crystal & symmetry & case & theory & calculated band gap [eV] & experiment \\
\hline
ordered CdS$_{0.8}$Te$_{0.2}$ & R3m & +1.5% strain along the [0001] axis, no transverse cell relaxation & PBEsol & 0.00 & CdS0.8Te0.2 (alloy, wurtzite, P63mc): optical gap = 2.0 eV (film, direct allowed transition, optical transmission) \\